WC gives Li2Pb2S3 in C2/m a ΔH_f of -0.86 eV atom⁻¹. PET-OMat-S (machine-learned potential) predicts that Ni6Au2Sn4BiSb in P1, no. 1 has a ΔH_f of -0.15 eV atom⁻¹. r2SCAN predicts that MgLaAu4Zn2 in R-3m, no. 166 has a ΔH_f of -0.56 eV atom⁻¹. HSE06 predicts that Ru3Rh4Co7 in P3m1, no. 156 (remark: doubtful: it includes the strain energy of another functional's geometry) has a ΔH_f of 0.05 eV atom⁻¹. GAM gives ScTi2PtN in I4/mcm (remark: doubtful: it includes the strain energy of another functional's geometry) a ΔH_f of -0.83 eV atom⁻¹. PBEsol gives Ga3Al2N2Sb2P in Cm a ΔH_f of -0.22 eV atom⁻¹. LAK gives CaMg11Pd in C2/m, no. 12 (remark: doubtful: it includes the strain energy of another functional's geometry) a ΔH_f of -0.12 eV atom⁻¹. MACE-MPA-0 (machine-learned potential) predicts that LuMn2C2 in Fddd, no. 70 has a ΔH_f of -0.39 eV atom⁻¹. MACE-MPA-0 (machine-learned potential) gives Sc8AsPS4 in Amm2 a ΔH_f of -1.52 eV atom⁻¹. MACE-MPA-0 (machine-learned potential) predicts that YSc2CuAl3Ge2 in Amm2 has a ΔH_f of -0.65 eV atom⁻¹. PBEsol predicts that Cd8Te3Se4S in P3m1, no. 156 has a ΔH_f of -0.48 eV atom⁻¹. r2SCAN gives ScAsTe in Pnma a ΔH_f of -1.12 eV atom⁻¹.